First-principles data

BEEF-vdW on rescaled rev-vdW-DF2 geometries run on F in place of one Ni atom 3.8 Å below the Ni-terminated δ-Ni2Si(100) surface, axes b < a < c, F relaxes off the site (remark: the same calculation in rev-vdW-DF2 missed its lab check on pure metals; the clean slab may be magnetic) finished: substitution energy with F referenced to HF(g) − ½ H2(g) and Ni to ferromagnetic bulk Ni = 2.81 eV
LC-ωPBE-D3(BJ)/SMD//B3LYP-D4 with no outer waters and a literature proton hydration energy run on loss of H⁺ from the neutral complex [Zn(SO4)(H2O)5] to give [Zn(SO4)(OH)(H2O)4]⁻ in water, ligand, in any protonation state: sulfate (remark: the same calculation in ωB97M-V/SMD missed its lab check; the method's mean absolute error on like measurements is 4.1 log units) finished: pKa (25 °C) = 13.0
r2SCAN-D4//ωB97X-D3(BJ) run on gaseous Br2, name: bromine (remark: this method's mean absolute error is over its lab check's limit) finished: vertical ionization energy = 10.27 eV
transition-state theory on rev-vdW-DF2//r2SCAN+rVV10 run on amorphous Al2O3 with 7.2 OH per nm², reaction [C4H12NSi]* + Mo(MeCp)(CO)2(NO) → [C4H12NSi]Mo(MeCp)(CO)(NO)* + CO (Mo(MeCp)(CO)2(NO) = dicarbonyl(methylcyclopentadienyl)(nitrosyl)molybdenum) at a full inhibitor layer of bis(dimethylamino)dimethylsilane (bound by SiMe2(NMe2)2 + H* → SiC4H12N* + C2H7N; 1.8 per nm²), less one molecule per cell,, 1.11 nm² cell, gas at 10 Pa (remark: not checked against measurements; an unconfirmed saddle; one patch of a glass that a learned potential made; the slab has a lower form; with estimated vibrations) finished: decadic logarithm of the rate coefficient in s⁻¹ for reaction out of the adsorbed state at 250 °C = -7.4
r2SCAN+rVV10 run on fluorinated wurtzite ZnO(10-10), with 11.9 F per nm², ligand transfer F* + SiCl4 → Cl* + SiFCl3, which hands Cl to a top Zn atom (originally bonded to 4 F and 1 O; already with 1 Cl in place of as many F), 1.34 nm² cell (remark: not checked against measurements; the surface is metastable, as it has a lower form) finished: adsorption energy of the reactant in the initial state, negative when bound = -0.54 eV, ΔE (separated reactants → separated products) = -0.98 eV, E(adsorbed products) − E(separated reactants) = -1.51 eV, ΔE_des of the gaseous product = 0.53 eV
PBEsol + Boltzmann transport run on fluorite PtAl2(110) roughened by a half-monolayer strip of its own atoms between two straight steps, steps about 11.8 Å apart, 99 Å² surface cell (remark: the same calculation in r2SCAN missed its lab check on pure metals) finished: complement of the specularity parameter, 1 - p (0 for specular scattering) = 0.610, dρ/d(1/t) per surface in the thick-film limit, averaged over transport directions = 8.84 μΩ cm nm, surface-scattering resistivity × thickness per surface of a thick film, for transport along the steps in the [1-10] direction = 5.99 μΩ cm nm, thickness times the resistivity added by one surface of a thick film, for current crossing the steps along [001] = 11.71 μΩ cm nm
ωB97M-V//ωB97X-D3(BJ) run on loss of F⁻ from gaseous RuF(CO)3⁻ to give Ru(CO)3 (remark: not checked against measurements; unsure, as CCSD(T) disagrees) finished: dissociation energy at 0 K = 3.44 eV
LAK on r2SCAN+rVV10 geometries run on P-doped 2H-WS2 (P63/mmc) with 2.08% of S sites substituted (7.7×10²⁰ cm⁻³), periodically doped bulk layered solid, neutral dopants, cell held at the pristine r2SCAN+rVV10 size and shape, no spin-orbit interaction (remark: the same calculation in HSE06 missed its lab check) finished: theoretical Eg(charged) − Eg(neutral) for the undoped host with as many holes in jellium = 0.003 eV, hole effective mass from the plasma frequency (undoped host in jellium, same p) = 0.777 m₀, unscreened plasma frequency ħω_p (undoped host, same hole density, compensating jellium) = 1.17 eV
transition-state theory on r2SCAN-D4//PBE0-D3(BJ) run on gas-phase reaction WO2F2 + H2 → WO2HF + HF (remark: not checked against measurements) finished: log10 of the rate per molecule in s⁻¹ at a co-reactant partial pressure of 100 Pa and 200 °C = -10.8, log10 of the rate per molecule in s⁻¹ at a co-reactant partial pressure of 100 Pa and 300 °C = -8.2, log10 of the rate per molecule in s⁻¹ at a co-reactant partial pressure of 100 Pa and 400 °C = -6.4
DFT-r2SCAN run on amorphous multicomponent oxide with In, Ga and Zn cations in a mole ratio of 10:1:1, In atom (bonded to 5 O at 2.10 to 2.32 Å), quenched structure 4, no defects (remark: such values missed their lab check, which had only other elements; a learned potential made the glass) finished: C_Q(¹¹⁵In) = -115 MHz, EFG asymmetry parameter η = 0.11
ωB97X-D3(BJ) run on formation of Al(CH3CH)(C2H5)2 and CH4 from Al(C2H5)3 and CH3 via gas-phase abstraction finished: S(products) − S(reactants) at 298 K and 1 bar = 0.8 J/(mol K), ΔZPE of reaction = 7.0 kJ mol⁻¹
optB88-vdW//rev-vdW-DF2 run on loss of one H atom from adsorbed CH3CH2CH to the surface, forming CH3CH2C* and H*, on Al-terminated CuAl2(001) (θ phase) (remark: not checked against measurements) finished: surface reaction energy ΔE, each adsorbate in its own cell = 0.30 eV
B2GP-PLYP-D3(BJ)//ωB97X-D3(BJ) run on the gas-phase dissociative ionization e⁻ + TiCl3Br → TiCl2Br⁺ + Cl + 2 e⁻ (remark: not checked against measurements) finished: Eth (thermochemical, 0 K) = 12.65 eV
ωB97M-V/SMD//B3LYP-D4 run on Si–N bond cleavage in Si(NH2)3-NHBH2 (a cluster model of SiBN) by OH⁻ in aqueous solution, with 3 extra explicit water molecules and 1 M etchant, via an associative route (remark: this method missed its lab check) finished: Gibbs free energy of the reactant complex relative to the separated reactants at 25 °C = 29.0 kJ mol⁻¹, G(TS1) − G(separated reactants) for Si–O bond formation with H transfer at 25 °C = 68.2 kJ mol⁻¹, relative Gibbs energy of the intermediate adduct (25 °C, separated reactants taken as zero) = 30.3 kJ mol⁻¹, ΔG‡ of the second TS (Si–N scission with H transfer, 25 °C) measured from the separated reactants = 66.0 kJ mol⁻¹, free energy of the product complex with respect to the isolated reactants at 25 °C = -37.0 kJ mol⁻¹
LAK on r2SCAN geometries run on amorphous In-Zn oxide (In:Zn = 1:1), Zn atom (bonded to 4 O; 2.89 Å from the defect) at an O vacancy holding one H (charge -1; as H on metal; the missing O was bonded to 1 In and 3 Zn; nearest metals Zn at 1.8 Å, Zn at 2.1 Å, In at 2.2 Å, Zn at 2.4 Å and Zn at 3.3 Å) (remark: such values missed their lab check; a learned potential made the glass; it may ionize in a larger cell; metals trap two of the electrons, and in HSE06 such forms are almost never as stable as charge +1) finished: ⁶⁷Zn quadrupole coupling constant (C_Q) = 26.9 MHz
PBEsol ΔSCF on HSE06 geometries run on a-HfO2/a-InGaZnO4 stack, O atom (bonded to 1 In at 2.10 Å and 2 Hf at 2.14 to 2.25 Å; 0.4 Å into the amorphous InGaZnO4 from the interface) in a stack (remark: atoms' shifts narrowly missed their lab check; one small model of the interface) finished: O 1s binding energy shift relative to the average inside the amorphous InGaZnO4 = -1.36 eV, initial-state contribution to the O 1s core-level shift relative to the mean line inside the amorphous InGaZnO4 = -1.25 eV, screening contribution to the O 1s binding energy shift relative to the average in the amorphous InGaZnO4 interior = -0.11 eV
RPBE//rev-vdW-DF2 run on surface reaction Al(CH3)3(ads) + RhCl3(ads) → Al(CH3)3Cl(ads) + RhCl2(ads) on Rh(111) (remark: close to its periodic image, so may depend on the cell's size; only an estimate, as no saddle converged; further bonds break past the saddle) finished: activation energy relative to the separately adsorbed reactants = 0.87 eV
scalar-relativistic LDA run on two-atom system of uncharged Mg and Xe in free space, head-on impact, CM-frame energies, lowest electronic state obtained (remark: not checked against measurements) finished: classical turning point at 1000 eV = 0.537 Å, classical turning point at 3000 eV = 0.3598 Å
r2SCAN+rVV10//rev-vdW-DF2 run on cyclo[C(CHCH2)CHCHCHCH](ads) + O(ads) → cyclo[C(CHCH)CHCHCHCH](ads) + OH(ads) on Ir(111) (remark: the same calculation in rev-vdW-DF2 missed its lab check) finished: activation energy relative to the separately adsorbed reactants = 1.65 eV
rev-vdW-DF2//r2SCAN+rVV10 run on W (110), bare, inhibitor layer of butylphosphonic acid (bound by BuPO3H2 → PC4H10O3* + ½ H2), supercell area of 1.48 nm² (remark: r2SCAN+rVV10 missed its lab check on layers' densities and losses; its electronic state is in doubt) finished: saturation coverage θ_sat (filled until no sites remain or further molecules gain over 2.0 eV less than the first) = 5.4 molecules per nm²
r2SCAN-D4/SMD//B3LYP-D4 with 12 explicit outer waters run on SnF(H2O)3+ + F- = SnF2(H2O) + 2 H2O (aqueous) (remark: the same calculation in ωB97M-V/SMD missed its lab check; the method's mean absolute error on like measurements is 1.9 log units) finished: log₁₀ K_bind (25 °C) = 3.2
DFT-r2SCAN run on 3C-SiC, nitrogen substituting for carbon adjacent to a missing carbon atom (N_C–v_C), lowest formation energy configuration for each q (remark: not checked against measurements) finished: algebraically smallest eigenvalue of Pij, the elastic dipole tensor, in the -1 charge state with EF at the valence-band edge (positive if the crystal expands) = -26.3 eV, middle of the three eigenvalues of the elastic dipole P, charge state q = -1, Fermi level pinned at the VBM, P > 0 for expansion = 5.3 eV, largest elastic dipole eigenvalue at charge -1, Fermi energy at the valence-band maximum (positive if the lattice expands) = 14.9 eV
a collision-limit estimate on r2SCAN-D4//PBE0-D3(BJ) run on gas-phase reaction SiF3(NH2) → SiF3 + NH2 (remark: not checked against measurements) finished: upper-limit estimate of log10(k∞ / s⁻¹) at T = 200 °C = -33.8, upper-limit estimate of log10(k∞ / s⁻¹) at T = 300 °C = -24.8, upper-limit estimate of log10(k∞ / s⁻¹) at T = 400 °C = -18.5
RPBE-D3//r2SCAN+rVV10 run on iPrOH adsorbed on amorphous SiO2 with 4.1 OH per nm², intact molecule, surface coverage 0.69 nm^-2 (remark: the same calculation in r2SCAN+rVV10 missed its lab check; one small patch, and a learned potential made the glass; the surface is metastable, as it has a lower form) finished: binding energy to the surface (negative if bound) = -1.00 eV